Computed values

According to harmonic transition-state theory on r2SCAN+rVV10//rev-vdW-DF2, the reaction TaH2(NH2)Cp2* → TaH(NH2)Cp2* + H* on N-terminated ε-TaN(10-11) (remark: the same calculation in rev-vdW-DF2 missed its lab check on barriers; an H atom lies under the surface at this top, so a lower path may exist) has a log10 of the forward rate constant in s⁻¹ at 200 °C of 4.5, a log10 of the forward rate constant in s⁻¹ at 300 °C of 6.0 and a log10 of the forward rate constant in s⁻¹ at 400 °C of 7.0.
At the DFT-r2SCAN level, a-In-Zn-O (cation ratio In:Zn = 1:2) (free of defects) (remark: such values missed their lab check; a learned potential made the glass) shows a mean absolute ¹⁷O quadrupolar coupling constant C_Q averaged over 7 quenched samples of 2.54 MHz, a mean absolute C_Q(¹⁷O), min. of 7 quenched samples of 2.22 MHz, an average magnitude of the ¹⁷O quadrupole coupling constant C_Q, highest of 7 melt-quenched structures of 2.73 MHz, a 1σ scatter of the mean quadrupole coupling constant magnitude C_Q of ¹⁷O over 7 quenched samples of 0.17 MHz, a mean magnitude of the ⁶⁷Zn nuclear quadrupole coupling constant C_Q, averaged over 7 quenched samples of 20.3 MHz and a mean size of the quadrupole coupling C_Q of ⁶⁷Zn, lowest of 7 quenched samples of 19.3 MHz.
At the r2SCAN ΔSCF on r2SCAN+rVV10 geometries level, a C atom (in C7H9Mn; bonded to H, 2 C and Mn; one of 4 alike) of the adsorbed product of the step O-H* + Mn(EtCp)2 → O-Mn(EtCp)* + EtCpH on α-cristobalite SiO2(101) slab with single (Q3) silanols at a coverage of 4.9 nm⁻² (adsorbate coverage of 0.61 per nm²) (remark: not checked against measurements; the free molecule's spin state is unsure; the product may have lower forms) shows a ΔBE(C 1s) vs. gas-phase CH4 (reference C bonded to 4 H) of -1.46 eV, a ΔBE_initial(C 1s) vs. C bonded to 4 H in CH4(g) of 0.72 eV and an electronic relaxation part of the carbon 1s XPS shift, referenced to C attached to 4 H in CH4 vapour of -2.18 eV.
At the ωB97M-V//r2SCAN+rVV10 level, the reaction Hf(Me2amd)3* + F* → Hf vacancy + HfF(Me2amd)3(g) (Me2amd = N,N'-dimethylacetamidinate) at a top Hf atom (originally bonded to 6 F) on HfF4(-111) (simulation cell with a 1.78 nm² cross-section parallel to the surface) (remark: not checked against measurements; a state may be metastable) shows an E_des of the etch product of 3.55 eV.
At the rev-vdW-DF2 on r2SCAN+rVV10 geometries level, Re adatom on a free-standing 1H-MoSe2 monolayer containing a single top-layer Se vacancy (remark: not checked against measurements; the top is a crossing of two electronic states; from below, a trap on the path costs more to leave; assumes that the spin changes freely) shows a top-to-bottom penetration barrier (E_b) from the as-landed adsorbed state of 3.59 eV.
At the DFT-r2SCAN level, Nb migration by the vacancy mechanism in W (Pm-3n) (on W's site, paired with a vacancy of W) shows a Bader charge of Nb in the lowest-energy configuration of 1.02 e, a magnetic moment of Nb in the lowest-energy state of 0 μB, a ground-state relaxation volume of -4.6 Å3 and a nearest niobium-tungsten separation in the lowest-energy state of 2.68 angstrom.
At the HSE06-D3(BJ)//r2SCAN+rVV10 level, the etch step H2O2(g) → H2O (near the surface, with no covalent bond to it) + O (on the site's own Si and its neighbour Si), with the surface's Si-Si (the named bond) parted (the first reaction of H2O2 near the Si-Si chain bond of (*Si)(*SiH)Si(OH)2; once the site has reacted with 1 H2O) on Si(110), with one H on each top Si atom (1.25 nm² cell) (remark: not checked against measurements) shows an adsorption energy of the pre-reaction complex (negative if exothermic) of -0.55 eV and a reaction energy ΔE_r (product relative to isolated reactants) of -5.42 eV.
According to binary-encounter-Bethe (BEB) theory on Hartree-Fock orbitals with an ωB97M-V threshold, gaseous TeMe(SiH3) (name: methyl(silyl)tellurium) (remark: this method missed its lab check) has a peak electron-impact TICS of 12.8 Å².
At the r2SCAN on HSE06 geometries level, Y on Al's site next to interstitial N in wurtzite AlN (P63mc) (charge 0, spin 1/2, about Cs symmetry, nucleus: Al with 4 N at 1.79 to 1.88 Å, 1.79 Å from the atom with the most spin, mean of 2 alike) (remark: the isotropic part lacks core polarization) shows a ²⁷Al isotropic hyperfine coupling constant of 32.3 MHz and a ²⁷Al anisotropic hyperfine constant b (A∥ = a + 2b) of 6.69 MHz.
At the DFT-r2SCAN level, a Si vacancy near the interface in a Hf0.5Zr0.5O2/SiO2/Si(001) stack (interface 1 (upper (001) face of Si, against SiO2), 1.7 Å into the Si, site coordinated by 4 Si, E_F at VBM of Si, Si reference) (remark: one site in one model; a nearby site is lower; a lower state of another sort isn't counted; the defect moves or rebonds away from this site; includes a wider rearrangement of the stack; not checked against measurements) shows a defect formation energy E_f for q = +1 of 3.35 eV.
According to DFT-HSE06, the O-O pair (O_i–O_i) in ferroelectric orthorhombic hafnium(IV) oxide (charge +1, spin 1/2, about C1 symmetry, nucleus: O with 1 O at 1.32 Å and 3 Hf at 2.15 to 2.80 Å, part of the defect, 1.32 Å from the atom with the most spin) (remark: this charge is never the stable one; the electron may be partly the host's own) has a ¹⁷O A-tensor eigenvalue of smallest magnitude of 26.3 MHz, an intermediate-magnitude principal value of the ¹⁷O hyperfine tensor of 30.7 MHz, a ¹⁷O A-tensor eigenvalue of largest magnitude of -149 MHz and a core contribution to the ¹⁷O Fermi contact term of 47.4 MHz.
According to HSE06-D3//r2SCAN+rVV10, SiMe3(OMe) adsorbed on bare monoclinic ZrO2(-111) (associative (non-dissociative) adsorption at 0.75 nm⁻²) (remark: not checked against measurements; at best metastable, as a reacted form is lower in r2SCAN+rVV10) has an E_slab+ads − E_slab − E_ads,free of -1.42 eV.
At the transition-state theory with Eckart tunneling on ωB97M-V//ωB97X-D3(BJ) level, the gas-phase ligand exchange NbH3Cp2 + AlH3 → NbH4Cp + AlH2Cp (remark: not checked against measurements; in ωB97M-V at 300 °C it's limited by the products' separation, so only an upper bound) shows a high-pressure-limit log₁₀(reaction efficiency per collision) at 100 °C of -27.3, a high-pressure-limit log₁₀(reaction efficiency per collision) at 200 °C of -20.7, a high-pressure-limit log₁₀(reaction efficiency per collision) at 300 °C of -16.5 and a high-pressure-limit log₁₀(reaction efficiency per collision) at 400 °C of -13.5.
According to DFT-HSE06, an O vacancy near the interface of amorphous Al2O3 on bixbyite In2O3(001) (4.1 Å into the amorphous Al2O3 from interface 2, at a site bonded to 3 Al, Fermi level at the VBM of bixbyite In2O3, against O2 molecules) (remark: one site in one model; not checked against measurements) has a defect formation energy E_f for q = +1 of 2.62 eV and a defect formation energy E_f for q = 0 of 6.46 eV.
According to G0W0@ωB97X-D3(BJ)//ωB97X-D3(BJ), gaseous MgMe(NH2) (name: amido(methyl)magnesium) has an E_B of occupied level 1 (numbered from the HOMO, degenerate levels grouped) of 8.8 eV.
At the DFT-r2SCAN level, Ru at the Σ3 (111)[1-10] symmetric tilt grain boundary (coherent twin) in fcc Rh (1.33 solute atoms per nm²) (remark: this method missed its lab check; the solute's site lies off the boundary plane) shows a minimum segregation energy over all sites, relative to the most stable bulk Rh site (negative if bound) of -0.03 eV.
According to DFT-r2SCAN, Cu (fcc) sigma-9 (114)[1-10] symmetric tilt boundary containing Ru (solute swapped for a Cu atom 3.6 Å from the plane of the boundary, one per 1.08 nm² of boundary area) (remark: this method missed its lab check) has a solute binding energy relative to a substitutional site in bulk Cu, negative if bound of -0.05 eV.
At the r2SCAN ΔSCF on r2SCAN+rVV10 geometries level, a Ru atom (bonded to 9 C, and to Ga of the surface) of intact adsorbed RuCp2 on GaN(10-10) (clean surface) (adsorbate coverage of 1.01 per nm²) (remark: its lab check passed, but had no case like this; partly dissociated, with a bond stretched by over 18%; its calibration, in a metal, may not carry over; less sure for a transition metal in a compound) shows a binding energy E_b of the ruthenium 3d5/2 level with respect to the vacuum level of the surface without adsorbates (calibrated to one measured line) of 285.41 eV.
At the DFT-r2SCAN level, an O atom (bonded to 2 Ga; to 1 In and 2 Ga without the defect; 3.71 Å from the defect) at an O vacancy holding two H (charge 0; as two H on metals; the missing O was bonded to 2 In and 1 Ga; nearest metals Ga at 1.9 Å, Ga at 2.7 Å, In at 2.9 Å, Ga at 3.2 Å and In at 3.3 Å) in a-In-Ga-O (cation ratio In:Ga = 1:2) (remark: such values missed their lab check; a learned potential made the glass) shows a NQCC C_Q for ¹⁷O of 3.95 MHz and an asymmetry η_Q of the quadrupole coupling tensor of 0.83.
At the r2SCAN+rVV10 level, initially bare Ir(100), after adsorbing 0.9 N per nm² (1.18 nm² cell) shows a number of broken back bonds per cell of 0.
At the G0W0@ωB97X-D3(BJ)//ωB97X-D3(BJ) level, gaseous WO2(NH2)2 (name: diamidodioxotungsten) (remark: not checked against measurements) shows an E_B of occupied level 1 (numbered from the HOMO, degenerate levels grouped) of 10.1 eV, an E_B of occupied level 2 (numbered from the HOMO, degenerate levels grouped) of 11.0 eV, an E_B of occupied level 3 (numbered from the HOMO, degenerate levels grouped) of 11.1 eV, an E_B of occupied level 4 (numbered from the HOMO, degenerate levels grouped) of 11.9 eV, an E_B of occupied level 5 (numbered from the HOMO, degenerate levels grouped) of 12.8 eV and an E_B of occupied level 6 (numbered from the HOMO, degenerate levels grouped) of 13.3 eV.
According to DFT-HSE06, a substitutional Mn impurity at the B site in boron nitride (BN) (F-43m, #216) (charge +2, spin 1, about Td symmetry, nucleus: B with 4 N at 1.55 to 1.57 Å, 4.44 Å from the atom with the most spin, mean of 12 alike) (remark: in a test radical the isotropic part was over 25% off the all-electron value) has an A(¹¹B) principal value (smallest in magnitude) of 0.01 MHz, a principal ¹¹B hyperfine coupling constant with the second-largest absolute value of 0.10 MHz, a largest-magnitude principal value of the ¹¹B hyperfine tensor of 0.91 MHz and a part of the ¹¹B hyperfine constant a_iso due to core-electron spin polarization of -0.03 MHz.
According to rev-vdW-DF2, AlH2(N(CH3)3) adsorbed on Al-terminated NiAl(100) (remark: this method missed its lab check) has a formation energy referenced to solid Al and gas-phase CH4, NH3 and H2 of 0.41 eV.
At the HSE06 on r2SCAN geometries level, an O atom (bonded to 2 In and 1 Ga; 2.63 Å from the defect) at an O vacancy holding one H (charge +1; as H on metal; the missing O was bonded to 2 In and 2 Ga; nearest metals In at 1.9 Å, Ga at 2.0 Å, In at 2.1 Å, Ga at 2.9 Å and Ga at 3.6 Å) in a-In-Ga-O (cation ratio In:Ga = 2:1) (remark: such values missed their lab check; a learned potential made the glass; includes a lasting rearrangement of the glass) shows a NQCC C_Q for ¹⁷O of 5.27 MHz.
According to ωB97M-V//ωB97X-D3(BJ), the gas-phase dissociative ionization e⁻ + Co(acac)(CO) → Co(CO)⁺ + acac + 2 e⁻ (acac: acetylacetonato) (remark: not checked against measurements) has a minimum energy thermochemically required for the reaction at 0 K of 11.12 eV.
At the HISS level, the vacancy-Al pair (V_C–Al_C) in cubic diamond (carbon) (total magnetization (μB): 2 for q = -1, 1 for q = -2) (remark: such values missed their lab check) shows a reorganisation energy λ for q = -1, starting at the q = -2 equilibrium geometry of 0.15 eV, a Huang–Rhys factor S for relaxation in charge state -1 from the geometry of charge state -2 of 2.5, a ħΩ (charge -1, -1/-2 configuration coordinate) of 59 meV, a reorganisation energy λ for q = -2, starting at the q = -1 equilibrium geometry of 0.26 eV, a Huang–Rhys factor S for relaxation in charge state -2 from the geometry of charge state -1 of 3.4 and a ħΩ (charge -2, -1/-2 configuration coordinate) of 75 meV.
According to HISS, In substituting for Hf near the a-HfO2/a-InGaZnO4 interface (1.5 Å deep into the amorphous HfO2 from interface 1, 6-fold coordinated by O, Fermi level at a-InGaZnO4 VBM, tetragonal In and hcp Hf as references) (remark: one site in one model; a hybrid's energy for a metal is a doubtful reference; not checked against measurements) has a defect formation energy E_f for q = 0 of 8.30 eV and a defect formation energy E_f for q = -1 of 9.85 eV.
At the ωB97M-V//ωB97X-D3(BJ) level, the gas-phase dissociative electron attachment e⁻ + SeCl(NiPr2) → Se(NiPr2) + Cl⁻ (remark: not checked against measurements) shows a minimum energy thermochemically required for the reaction at 0 K of -1.07 eV.
According to DD-r2SCAN, the Mg-Al pair (Mg_Ga–Al_Ga) in β-gallium sesquioxide (C2/m, #12) (lowest-energy configuration for each charge state) (remark: not checked against measurements) has a relaxation volume ΔV_rel of the -1 charge state, Fermi energy at the valence band edge of -0.2 Å3, a V_rel (q = -1, E_F = CBM) of -7.4 Å3, a gradient of formation energy against tensile biaxial strain, (001) plane, charge -1, p-type limit (E_F at VBM) of -10 meV/% and a dE_f/dε (uniaxial stress ∥ [100], tensile ε > 0, q = -1, E_F = E_VBM) of -3 meV/%.
At the DFT-HSE06 level, the Hf-Hf pair (Hf_Al–Hf_Al) in alpha-aluminum(III) oxide (charge +1, spin 1/2, about D3 symmetry, nucleus: Al with 6 O at 1.84 to 1.97 Å, 3.27 Å from the atom with the most spin, mean of 6 alike) shows a ²⁷Al nuclear quadrupole coupling constant (NQCC) of 2.29 MHz, an asymmetry of the EFG tensor of 0.30 and a net unpaired spin inside the atomic Voronoi polyhedron of 0.000 electrons.
According to r2SCAN on HSE06 geometries, a substitutional Au impurity at the Si site in 3C-carborundum (F-43m, #216) (3C polytype, charge -2, spin 1/2, about Cs symmetry, nucleus: Si with 4 C at 1.84 to 1.91 Å, 1.84 Å from the atom with the most spin, mean of 2 alike) has a net unpaired spin inside the atomic Voronoi polyhedron of 0.010 electrons.
According to ωB97M-V//ωB97X-D3(BJ), the exchange reaction Si(OCH3)4(g) + GeH4(g) → SiH(OCH3)3(g) + GeH3OCH3(g) has a quantum tunnelling correction factor at 100 °C from the Eckart model for the highest transition state of 1, a quantum tunnelling correction factor at 200 °C from the Eckart model for the highest transition state of 1, a quantum tunnelling correction factor at 300 °C from the Eckart model for the highest transition state of 1 and a quantum tunnelling correction factor at 400 °C from the Eckart model for the highest transition state of 1.